Crystal; System; Method; Remark; Ge 3d5/2 BE (vs. E_vac of the adsorbate-free surface, one-point calibration to experiment) [eV]; Ge 3d5/2 CLS relative to the substrate component [eV]
p(2×2) asymmetric-dimer reconstruction of clean Ge(100); "surface Ge atom (bonded to 3 Ge, and to Si of the adsorbate; 0.5 Å below the adsorbate-free surface's top heavy atom) beside reacted SiCl4 (split into Cl3Si (on Ge) and Cl (on Ge)), coverage 0.78 per nm²"; HSE06 ΔSCF on r2SCAN+rVV10 geometries; "its lab check passed, but had no case like this; a 3p hole stands in for the 3d one; other products may be lower"; 33.98; 0.16